First-principles data

Formula & Symmetry & Functional & Remark & Formation energy [eV per atom] \\
\hline
TaMoCo & I4mm & r²SCAN & doubtful & 0.06 \\
LaZnGe & P63/mmc & SevenNet-l3i5 (machine-learned potential) & - & -0.71 \\
MgCu2Zn3Si2 & P3m1 & LDA & doubtful: it includes the strain energy of another functional's geometry & 0.04 \\
RbCrTe2O8 & P-3 & r²SCAN & - & -1.39 \\
Cs3RhF6 & C2/m & PBEsol & - & -2.34 \\
Ca2MgAu4Ga3 & P-4m2 & PET-OMat-S (machine-learned potential) & - & -0.60 \\
Au3BiSe4 & I-42m & LDA & - & 0.06 \\
Sc2TiN3 & P-3m1 & HSE06 & doubtful: it includes the strain energy of another functional's geometry & -2.04 \\
VSi4C4Sn & Cm & r²SCAN & doubtful: it includes the strain energy of another functional's geometry & 0.17 \\
NiZnAs & P4/nmm & PBEsol & - & -0.26 \\
Be2Zn3SSe4 & R3m & MACE-MPA-0 (machine-learned potential) & - & -0.72 \\
CrAu8 & I4/mmm & MACE-MPA-0 (machine-learned potential) & - & 0.02 \\